{"formula": "zinc blende Ge₀.₅Si₀.₅", "case": "interstitial Mg atom (Mgᵢ), ordered structure, +2 charge state, defect concentration 1×10²⁰ cm⁻³, electron-phonon scattering neglected", "xc": "r²SCAN + T-matrix and Boltzmann transport", "remark": "this method missed its lab check on dopants that give free carriers; the real, disordered material conducts heat much less well", "mean phonon-defect scattering rate from the force-constant change alone (0.5 THz) [ns⁻¹]": 0.0015, "mean phonon-defect scattering rate from the force-constant change alone (1 THz) [ns⁻¹]": 0.028, "mean phonon-defect scattering rate from the force-constant change alone (1.5 THz) [ns⁻¹]": 0.19, "mean phonon-defect scattering rate from the force-constant change alone (2 THz) [ns⁻¹]": 0.99, "mean phonon-defect scattering rate from the force-constant change alone (3 THz) [ns⁻¹]": 25, "mean phonon-defect scattering rate from the force-constant change alone (4 THz) [ns⁻¹]": 54}
{"formula": "3C-SiC", "sg": "F-43m", "case": "Al on C's site, charge +3, 2 unpaired electrons, Al relaxed off the site, like an interstitial beside a vacancy, no free-carrier scattering, 1e20 defects/cm³", "xc": "PBEsol (partly with r²SCAN force constants) + T-matrix and Boltzmann transport", "remark": "the same calculation in r2SCAN missed its lab check on dopants that give free carriers; the defect's scattering is probably a little low; leaves out scattering by the defect's spin or reorientation; from a small supercell, whose images affect the defect strongly", "mean phonon-defect scattering rate from the force-constant change alone (2 THz) [ns⁻¹]": 1.4, "mean phonon-defect scattering rate from the force-constant change alone (3 THz) [ns⁻¹]": 11, "mean phonon-defect scattering rate from the force-constant change alone (4 THz) [ns⁻¹]": 82, "mean phonon-defect scattering rate from the force-constant change alone (6 THz) [ns⁻¹]": 260, "mean phonon-defect scattering rate from the force-constant change alone (8 THz) [ns⁻¹]": 180, "mean phonon-defect scattering rate from the force-constant change alone (12 THz) [ns⁻¹]": 180}
{"formula": "wurtzite ZnO", "case": "Nb-on-Zn substitution (Nb_Zn), charge +3, defect conc. 1E20 cm-3, w/o free-carrier scattering", "xc": "HSE06 (partly with r²SCAN force constants) + T-matrix and Boltzmann transport", "remark": "the same calculation in r2SCAN missed its lab check on dopants that give free carriers; the defect's scattering is probably a little low; the change in the bonds probably reaches beyond the atoms calculated; the longest shear waves are probably too slow", "mean phonon-defect scattering rate from the force-constant change alone (0.5 THz) [ns⁻¹]": 0.21, "mean phonon-defect scattering rate from the force-constant change alone (1 THz) [ns⁻¹]": 2.0}
{"formula": "ZnInGaO₄", "sg": "R3m, #160", "case": "Na-on-Ga substitution (Na_Ga), ordered structure, -2 charge state, defect concentration 1×10²⁰ cm⁻³, electron-phonon scattering neglected", "xc": "r²SCAN + T-matrix and Boltzmann transport", "remark": "this method missed its lab check on dopants that give free carriers; the defect's scattering is probably a little low; the real, disordered material conducts heat much less well", "mean phonon-defect scattering rate from the force-constant change alone (0.5 THz) [ns⁻¹]": 0.024, "mean phonon-defect scattering rate from the force-constant change alone (1 THz) [ns⁻¹]": 0.37, "mean phonon-defect scattering rate from the force-constant change alone (1.5 THz) [ns⁻¹]": 1.9, "mean phonon-defect scattering rate from the force-constant change alone (2 THz) [ns⁻¹]": 14, "mean phonon-defect scattering rate from the force-constant change alone (3 THz) [ns⁻¹]": 65, "mean phonon-defect scattering rate from the force-constant change alone (4 THz) [ns⁻¹]": 74}
{"formula": "sapphire (Al₂O₃)", "case": "Si-on-Al substitution (Si_Al), charge +1, defect conc. 1E20 cm-3, w/o free-carrier scattering", "xc": "HSE06 (partly with r²SCAN force constants) + T-matrix and Boltzmann transport", "remark": "the same calculation in r2SCAN missed its lab check on dopants that give free carriers; the defect's scattering is probably a little low", "mean phonon-defect scattering rate from the force-constant change alone (2 THz) [ns⁻¹]": 0.020, "mean phonon-defect scattering rate from the force-constant change alone (3 THz) [ns⁻¹]": 0.14, "mean phonon-defect scattering rate from the force-constant change alone (4 THz) [ns⁻¹]": 0.65, "mean phonon-defect scattering rate from the force-constant change alone (6 THz) [ns⁻¹]": 9.3, "mean phonon-defect scattering rate from the force-constant change alone (8 THz) [ns⁻¹]": 34, "mean phonon-defect scattering rate from the force-constant change alone (12 THz) [ns⁻¹]": 58}
{"formula": "diamond cubic Si", "sg": "Fd-3m", "case": "Pb on Si's site, neutral, 1e20 defects/cm³", "xc": "PBEsol (partly with r²SCAN force constants) + T-matrix and Boltzmann transport", "remark": "the same calculation in r2SCAN missed its lab check", "mean phonon-defect scattering rate from the force-constant change alone (1 THz) [ns⁻¹]": 0.016, "mean phonon-defect scattering rate from the force-constant change alone (1.5 THz) [ns⁻¹]": 0.087, "mean phonon-defect scattering rate from the force-constant change alone (2 THz) [ns⁻¹]": 0.36, "mean phonon-defect scattering rate from the force-constant change alone (3 THz) [ns⁻¹]": 27, "mean phonon-defect scattering rate from the force-constant change alone (4 THz) [ns⁻¹]": 68, "mean phonon-defect scattering rate from the force-constant change alone (6 THz) [ns⁻¹]": 42}
{"formula": "β-Si₃N₄", "sg": "P6₃/m, #176", "case": "interstitial As atom (Asᵢ), defect charge +2, spin moment 1 μB, 1×10²⁰ defects per cm³, phonon-electron scattering not included", "xc": "PBEsol (partly with r²SCAN force constants) + T-matrix and Boltzmann transport", "remark": "the same calculation in r2SCAN missed its lab check on dopants that give free carriers; the defect's scattering is probably a little low; leaves out scattering by the defect's spin or reorientation; this method makes the pure crystal's conductivity far too high; rough, as an atom is too loosely held to be harmonic", "mean phonon-defect scattering rate from the force-constant change alone (2 THz) [ns⁻¹]": 0.66, "mean phonon-defect scattering rate from the force-constant change alone (3 THz) [ns⁻¹]": 5.2, "mean phonon-defect scattering rate from the force-constant change alone (4 THz) [ns⁻¹]": 6.0, "mean phonon-defect scattering rate from the force-constant change alone (6 THz) [ns⁻¹]": 46, "mean phonon-defect scattering rate from the force-constant change alone (8 THz) [ns⁻¹]": 100, "mean phonon-defect scattering rate from the force-constant change alone (12 THz) [ns⁻¹]": 110}
{"formula": "m-HfO₂", "case": "interstitial H atom (Hᵢ), charge -1, defect conc. 1E20 cm-3, w/o free-carrier scattering", "xc": "PBEsol (partly with r²SCAN force constants) + T-matrix and Boltzmann transport", "remark": "the same calculation in r2SCAN missed its lab check on dopants that give free carriers; the defect's scattering is probably a little low; the host's anharmonic force constants fit less well than usual", "mean phonon-defect scattering rate from the force-constant change alone (1.5 THz) [ns⁻¹]": 2.6, "mean phonon-defect scattering rate from the force-constant change alone (2 THz) [ns⁻¹]": 17, "mean phonon-defect scattering rate from the force-constant change alone (3 THz) [ns⁻¹]": 37, "mean phonon-defect scattering rate from the force-constant change alone (4 THz) [ns⁻¹]": 40, "mean phonon-defect scattering rate from the force-constant change alone (6 THz) [ns⁻¹]": 61, "mean phonon-defect scattering rate from the force-constant change alone (8 THz) [ns⁻¹]": 88}
{"formula": "beta-Ga₂O₃", "case": "As-on-O substitution (As_O), O site (CN = 3, 2 tetrahedral Ga neighbors), Q = +1, w/o free-carrier scattering, defect conc. 1E20/cm3", "xc": "PBEsol (partly with r²SCAN force constants) + T-matrix and Boltzmann transport", "remark": "the same calculation in r2SCAN missed its lab check on dopants that give free carriers; the defect's scattering is probably a little low; the longest shear waves are probably too slow", "mean phonon-defect scattering rate from the force-constant change alone (1 THz) [ns⁻¹]": 0.54}
{"formula": "wurtzite AlN", "case": "Pd-on-Al substitution (Pd_Al), neutral defect with 3 unpaired electrons, concentration 1 × 10²⁰ cm⁻³", "xc": "HSE06 (partly with r²SCAN force constants) + T-matrix and Boltzmann transport", "remark": "the same calculation in r2SCAN missed its lab check; leaves out scattering by the defect's spin or reorientation", "mean phonon-defect scattering rate from the force-constant change alone (2 THz) [ns⁻¹]": 0.25, "mean phonon-defect scattering rate from the force-constant change alone (3 THz) [ns⁻¹]": 1.5, "mean phonon-defect scattering rate from the force-constant change alone (4 THz) [ns⁻¹]": 6.9, "mean phonon-defect scattering rate from the force-constant change alone (6 THz) [ns⁻¹]": 160, "mean phonon-defect scattering rate from the force-constant change alone (8 THz) [ns⁻¹]": 84, "mean phonon-defect scattering rate from the force-constant change alone (12 THz) [ns⁻¹]": 66}
{"formula": "diamond-cubic Ge", "case": "substitutional Mo impurity (Mo_Ge), neutral defect with 2 unpaired electrons, concentration 1 × 10²⁰ cm⁻³", "xc": "PBEsol (partly with r²SCAN force constants) + T-matrix and Boltzmann transport", "remark": "the same calculation in r2SCAN missed its lab check; leaves out scattering by the defect's spin or reorientation; from a small supercell, whose images affect the defect strongly; the host's gap nearly or wholly closes in this functional", "mean phonon-defect scattering rate from the force-constant change alone (0.5 THz) [ns⁻¹]": 0.094, "mean phonon-defect scattering rate from the force-constant change alone (1 THz) [ns⁻¹]": 2.0, "mean phonon-defect scattering rate from the force-constant change alone (1.5 THz) [ns⁻¹]": 31, "mean phonon-defect scattering rate from the force-constant change alone (2 THz) [ns⁻¹]": 110, "mean phonon-defect scattering rate from the force-constant change alone (3 THz) [ns⁻¹]": 66, "mean phonon-defect scattering rate from the force-constant change alone (4 THz) [ns⁻¹]": 4.9}